Simulation summary

crystal, symmetry, case, measured, functional, theoretical Eg [eV]
cubic carbon (C), Fd-3m, "+1% biaxial strain in the (111) plane, other dimensions held", "unstrained C (diamond, Fd-3m): band gap 5.5 eV (298 K)", GW (G0W0 from PBE), 5.49
AgCu3O2, R-3m, -, -, GW (G0W0 from PBE), 1.39
SC16 aluminum arsenide, -, -, AlAs (F-43m): band gap 2.16 eV (298 K), mBJ, 1.04
monoclinic Ba2RuSnO6, C2/m, on the lattice of Sr2RuSnO6, -, DFT-PBE, 0.00